| Crystal | Symmetry | Case | Method | Work function Φ [eV] | experiment |
|---|---|---|---|---|---|
| NbN | - | (10-10) film, about 8 Å thick | LDA | 3.84 | - |
| orthorhombic ordered Hf0.5Ti0.5N | Pmmn | (010)-oriented surface, 4.4 Å thin film | r2SCAN+rVV10 | 2.83 | - |
| TiSi | Cmmm | (100) surface, 14.5 Å film | PBEsol | 3.87 | - |
| tetragonal SnSb | I-4m2 | (100)-oriented surface, 15.1 Å thin film | optB88-vdW | 4.30 | - |
| B20 MnSi | P213 | (001) surface, 8.9 Å film | PBEsol | 4.34 | - |
| hexagonal MnBi | P6_3/mmc | (11-20)-oriented surface, 4.3 Å thin film | LDA | 4.48 | - |
| hexagonal Li2Pt | P6/mmm | (11-20)-oriented surface, 10.4 Å thin film | r2SCAN | 3.52 | - |
| hexagonal ZrNbN2 | P-6m2 | (11-20)-oriented surface, 7.6 Å thin film | PBEsol | 3.86 | - |
| orthorhombic PdSn4 | Ccce | (110)-oriented surface, 11.2 Å thin film | PBEsol | 4.15 | - |
| TaN | - | (10-10) film, about 8 Å thick, with W for the outermost Ta | PBEsol | 4.60 | - |
| NaCl-type ScS | - | (110)-oriented surface, 7.3 Å thin film | PBE | 3.18 | - |
| beta-Co | - | (110)-oriented surface, 4.9 Å thin film | PBEsol | 4.49 | Co (fcc, Fm-3m): work function 5 eV |
| MoP | P-6m2 | (11-20) surface, 9.6 Å film | vdW-DF-C09 | 4.61 | - |
| CoNiB | Ima2 | (010) surface, 4.9 Å film | PBEsol | 4.42 | - |
| orthorhombic WVO4 | Cmmm | (010)-oriented surface, 13.7 Å thin film | WC | 5.14 | - |
| TiTaSiGe | Pmmn | (100) surface, 3.6 Å film | PBEsol | 4.09 | - |